Computed values

Task: estimate the r²SCAN shifted to the HSE06 gap result for Li2AgPtCl8 (P-1, #2).
Answer: refractive index at long wavelengths 2.67, electronic permittivity 7.10, refractive index at 589 nm 1.54, birefringence at long wavelengths 1.710, birefringence at 589 nm 2.416 and onset of direct absorption at 1 per μm 1.38 eV

Task: estimate the r²SCAN+rVV10 result for LaBrCl2 (P21/m, #11).
Answer: band centre from the valence band top (filled shells, Cl 3p) -1.94 eV

Task: estimate the r²SCAN result for TaRh2Zn (I4/mmm, #139).
Answer: absorption of a small sphere in water (400 to 700 nm) 8.5 μm²/μm³ and absorption of a small sphere in water (700 to 1350 nm) 5.6 μm²/μm³

Task: estimate the HSE06 result for Na2PuS3 (C2/m).
Answer: calculated least direct gap 1.72 eV

Task: estimate the r²SCAN result for Mn2Al (I4/mmm, #139).
Answer: mean interband ε2 from 800 to 2500 nm 29

Task: estimate the r²SCAN result for KNO3 phase II.
Answer: electrons per atom (filled shells, K 3p) 6.0, band centre from the valence band top (filled shells, K 3p) -11.24 eV, electrons per atom (filled shells, N 2p) 1.8, band centre from the valence band top (filled shells, N 2p) -7.65 eV, electrons per atom (filled shells, O 2p) 4.5 and band centre from the valence band top (filled shells, O 2p) -2.99 eV

Q: What does r²SCAN with spin–orbit coupling give for TaFe4Ir (F-43m)?
A: The spin magnetisation is 1.51 T.

Q: What does r²SCAN give for Pr3Ni (Pnma, #62)?
A: The elastic constant (C11) is 72.1 GPa, the elastic constant (C12) is 19.3 GPa, the elastic constant (C13) is 30.1 GPa, the elastic constant (C22) is 53.9 GPa, the elastic constant (C23) is 31.1 GPa and the elastic constant (C33) is 60.1 GPa.

Q: What does r²SCAN give for SrZn2InGe (I4mm)?
A: The shear modulus is 32.4 GPa, the Young's modulus is 81.4 GPa, the Poisson ratio is 0.26, the density is 6.11 g/cm³, the hydrostatic bulk modulus is 55.4 GPa and the universal anisotropy index is 0.01.

Q: What does r²SCAN give for Ag5Se (Cmmm, #65)?
A: The mean Bader basin volume (Ag) is 17.4 Å³ and the mean Bader basin volume (Se) is 21.6 Å³.

Task: estimate the r²SCAN result for Mg4NiCu3 (P4/mmm, #123).
Answer: nearest neighbours (Mg–Cu) 2.66 Å and nearest neighbours (Mg–Ni) 2.66 Å

Q: What does r²SCAN with spin–orbit coupling give for C8H14N2O9 (P21, #4)?
A: The r2SCAN gap with the coupling is 4.84 eV.

Q: What does r²SCAN+rVV10 give for Sr2CuZn2Sb3 (P63/mmc, #194)?
A: The nearest neighbours (Cu–Sb) is 2.59 Å, the nearest neighbours (Zn–Sb) is 2.69 Å and the nearest neighbours (Sr–Sb) is 3.32 Å.

Task: estimate the r²SCAN result for ZrPd2Zn (Pmmn, #59) (remark: metallic, and in good metals electrons carry most of the heat).
Answer: bulk over shear modulus 3.67, longitudinal sound speed 4.75 km/s, transverse sound speed 2.13 km/s, mean sound speed 2.40 km/s, Debye temperature 283 K and minimum lattice thermal conductivity 0.79 W/(m K)

Task: estimate the r²SCAN result for LiEu2AlSi2 (Ibam, #72).
Answer: site moments (Eu) 6.83 μB and site moments (Si) -0.09 μB

Task: estimate the r²SCAN+rVV10 result for LaGaTe2 (P21/m, #11).
Answer: gap slope with pressure -27.7 meV/GPa, calculated gap slope with log volume 1.39 eV, calculated least direct gap slope with log volume 1.30 eV and hydrostatic bulk modulus 50.2 GPa